1. a-Al2O3/a-InGaZnO4 stack, O vacancy with added H (charge +3; 2.1 Å into the amorphous InGaZnO4 from the interface; nearest its centre are H at 0.0 Å, O at 1.0 Å and O at 2.2 Å) in a stack: PBEsol on HSE06 geometries (remark: atoms' shifts narrowly missed their lab check; one small model of the interface; includes a wider rearrangement of the stack; an unsure alignment; atoms move off their sites; the passivant doesn't stay bonded at the defect) initial-state ΔBE(O 1s) due to the defect (single atom, higher ΔBE of 2 site types 3.4 Å from defect center) 0.71 eV, initial-state Ga 2p binding energy shift due to the defect, for a single atom 3.5 Å from the defect centre 0.34 eV, initial-state O 1s binding energy shift due to the defect, for a single atom 3.5 Å from the defect centre 0.75 eV, initial-state Al 2p binding energy shift due to the defect, for a single atom 3.6 Å from the defect centre 1.12 eV